SevenNet-l3i5 (machine-learned potential) gives Fe3CoPd4 (P4/mmm) a formation energy per atom of -0.05 eV atom⁻¹. OFR2 gives Hf2Ir2Co2InGa (P-4m2, No. 115) (biaxially strained by -2% in the (001) plane) an average DOS within approximately ±0.2 eV of the Fermi level of 0.681 states/eV per atom. HSE06+BSE gives RaAs2O6 (P-31m, No. 162) (+2.4% uniaxial deformation along [1-100]) an electron–hole binding energy of the lowest direct excitonic state of 0.718 eV and a refractive index at λ = 589 nm from the Bethe–Salpeter equation of 1.950. r2SCAN predicts that WAlO4 (Cmmm) has a cell length a of 6.333 Å, a length of lattice vector b of 6.635 Å, a length of lattice vector c of 2.827 Å, a density of 7.682 g/cm³, a mean distance to the closest neighbouring atom of 1.896 Å and a minimum distance from Al to its nearest neighbors of 1.894 Å. When WAlO4 (C2/m) is measured, the density is 7.69 g/cm³ (single crystal). LDA gives SrCuSeF (P4/nmm) (-1.5% biaxial strain in the (001) plane) a CBM effective mass of 0.22 mₑ. MACE-MPA-0 (machine-learned potential) gives KHSeO3 (P-1) a V/N of 16.0 Å³/atom. r2SCAN gives Sr2MnReO6 (Fm-3m) (at 8 GPa) (remark: doubtful) a computed energy band gap of 0.00 eV. PBEsol gives TiHf2VO8 (C222) (-1% biaxial strain in the (100) plane) an average DOS within approximately ±0.4 eV of the Fermi level of 0.291 states/eV per atom, a spin polarisation near the Fermi level of 90.00 %, a maximum local spin moment of 0.801 Bohr magnetons, a strain energy E_s of 1.586 meV/atom and an average in-plane stress (σ_xx + σ_yy)/2 (tensile > 0) of -1.999 GPa. r2SCAN gives MgCuZn2O4 (I-42m, No. 121) (under an applied pressure of 4 GPa) a volume change of -2.639 %. rev-vdW-DF2 predicts that Ti4SeS3Te4 (Cm, No. 8) has an average DOS within approximately ±0.4 eV of the Fermi level of 0.449 states/eV per atom. PET-MAD-S 1.6 (machine-learned potential) gives TaW7 (Immm, No. 71) a shear modulus (VRH average) of 115.8 GPa, a polycrystalline Young's modulus (Hill) of 296.0 GPa, a ν (Hill average) of 0.278, a longitudinal sound velocity v_l (polycrystalline) of 4.467 km/s, an aggregate shear-wave velocity V_S of 2.479 km/s and an elastic Debye temperature θ_D of 325.1 K. PBEsol+U gives PbZn2O3 (Immm, No. 71) (under an applied pressure of 10 GPa) a computed smallest direct gap of 1.950 eV. PBEsol predicts that Nb6FeBi2 (P-62m, No. 189) (remark: without LO-TO splitting) has a highest Γ-point phonon frequency of 249 1/cm. PBEsol+SOC predicts that W2Pt3 (I4/mmm, No. 139) has an average DOS within approximately ±0.2 eV of the Fermi level of 0.758 states/eV per atom. PBEsol predicts that Ta5Cu (C2/m, No. 12) (at the lattice parameters of Mo5Cu) has an average DOS within approximately ±0.2 eV of the Fermi level of 0.808 states/eV per atom. WC predicts that Mg3Ag2P2S (P4/mmm, No. 123) (under an applied pressure of 16 GPa) has an average DOS within approximately ±0.2 eV of the Fermi level of 0.406 states/eV per atom. PBEsol predicts that Rb2MnF5 (P4/mmm, No. 123) has a density of 3.573 g/cm³, a mean distance to the closest neighbouring atom of 2.170 Å, a cell length a of 5.994 Å, a length of lattice vector c of 4.151 Å and an average Rb-site bond length (10 nearest neighbors) of 2.981 Å. In the lab, it shows a = 6.1, c = 4.14 Å (tetragonal). r2SCAN gives Sc5Co4Si (P4/mmm, No. 123) a frequency of the lowest Γ-point optical mode (negative values denote imaginary frequencies) of 75.04 1/cm. PBE0 predicts that alpha-SrSiO3 (C2/c) (-1.5% biaxial strain in the (010) plane, other dimensions held) has a computed smallest direct gap of 7.328 eV. r2SCAN gives Ni6Pd2Sn3Sb (Pmm2) (+0.5% uniaxial strain along [001]) a V/N of 16.1 Å³/atom. r2SCAN gives GdNiSn4Ge2 (R-3m, No. 166) a net magnetic moment μ of 0.89 μB/atom. PBE0 predicts that Ag6AsPSe8 (Pm, No. 6) (remark: doubtful: the cells may differ in a second way, such as a distortion that only some of them made, so their differences needn't come from the stated change) has a computed energy band gap of 1.76 eV. r2SCAN gives V6Ru7 (R-3m, No. 166) (+1.5% uniaxial deformation along [0001]) a V/N of 13.5 Å³/atom. r2SCAN gives TiVCr2N4 (Pmm2, No. 25) (remark: doubtful) a net magnetic moment μ of 0.39 μB/atom.